DFT results

Task: estimate the GGA-PBE result for Fe2Co4PbSi in R-3m (-0.5% biaxial strain in the (0001) plane).
Answer: magnetization M 1.17 μB per atom

Task: estimate the PBE+D3(BJ) result for VPtS₄ in No. 10 (on the lattice of TaPtS4).
Answer: magnetization M 0.17 μB per atom

Task: estimate the BLYP result for Fe₃P₂O₁₀ in No. 12 (+2% uniaxial strain along [100], other dimensions held).
Answer: magnetization M 0.78 μB per atom

Task: estimate the MS2 result for Cu₂Ga₂HfSnO₈ in No. 44.
Answer: magnetization M 0.04 μB per atom

Q: What does GGA-PBEsol give for Sr₂HfRuO₆ in No. 123 (remark: doubtful)?
A: The magnetization M is 0.04 μB per atom.

Task: estimate the GGA-PBEsol result for CoAg in No. 166 (spins alternating (11-20) planes).
Answer: magnetization M 0.00 μB per atom

Q: What does GGA-PBE give for LuLaFe4 in F-43m?
A: The magnetization M is 1.29 μB per atom.

Q: What does optB88-vdW give for CoAl in R-3m (R-3m order)?
A: The magnetization M is 0.31 μB per atom.

Task: estimate the GGA-PBE result for YFe₄Si₂ in No. 31.
Answer: magnetization M 0.00 μB per atom

Q: What does WC give for MnFeAlAs in No. 4 (-1% uniaxial strain along [100])?
A: The magnetization M is 0.78 μB per atom.

Task: estimate the r2SCAN meta-GGA result for CaVO₃ in No. 63.
Answer: magnetization M 0.20 μB per atom

Task: estimate the PBE+U result for Mg3IrFeO6 in R-3c.
Answer: magnetization M 0.46 μB per atom

Task: estimate the optB86b-vdW result for BaSrFeBiO₆ in No. 216 (at 8 GPa) (remark: not the ground state).
Answer: magnetization M 0.29 μB per atom

Q: What does LDA (VWN) give for NiAs-type chromium(II) telluride (+5.4% shear strain between [1-100] and [0001])?
A: The magnetization M is 1.86 μB per atom.
In the lab, unstrained CrTe (P63/mmc) shows a saturation moment per atom of 1.25 μB.

Task: estimate the PBE+U result for Cs₂NaFeF₆ in No. 225.
Answer: magnetization M 0.50 μB per atom

Task: estimate the DFT-LDA result for half-Heusler ErNiSb in F-43m (-2.25% biaxial strain in the (001) plane).
Answer: magnetization M 0.93 μB per atom